[DFT-r2SCAN] B in fcc Ir at the Σ = 11 symmetric tilt boundary, GB plane (113), rotation axis [11̄0], areal solute density 1/0.86 nm⁻² (remark: not checked against measurements): surface segregation energy from an interstitial site in bulk Ir, solute at its most stable site on either fracture surface (negative if bound) = -2.08 eV
[DFT-r2SCAN] interfacial H in the Ir(111)/Ti-TiN(111) coincidence interface (Ti-terminated TiN), one solute atom per 1.02 nm², with TiN strained 0.8% and 0.8% to fit a 16:13 surface-cell match at 13.9° rotation (remark: not checked against measurements; an idealized interface, with no sites tried inside the TiN; the conductor would break within itself first): fracture-surface segregation energy of an interstitial solute relative to bulk Ir, solute on the TiN side (negative if bound) = -2.41 eV
[DFT-r2SCAN] carbon at the coincidence-lattice interface of iridium (111) with the nitrogen-terminated (0001) face of WC-type TaN, one solute atom per 1.02 nm², with TaN strained 2.7% and 2.7% to fit a 16:13 surface-cell match at 13.9° rotation (remark: not checked against measurements; an idealized interface, with no sites tried inside the TaN; the fracture surfaces are metastable): fracture-surface segregation energy of an interstitial solute relative to bulk Ir, solute on the TaN side (negative if bound) = -0.91 eV